Computed values

## orthorhombic Ti₄GeN₂ [Cmcm]
r²SCAN results
plasma frequency: 2.93 eV
rms Fermi velocity: 3.01 ×10⁵ m/s
resistivity times mean free path: 18.3 ×10⁻¹⁶ Ω m²
lowest plasma frequency: 2.07 eV
highest plasma frequency: 3.70 eV
resistivity times mean free path along best axis: 11.5 ×10⁻¹⁶ Ω m²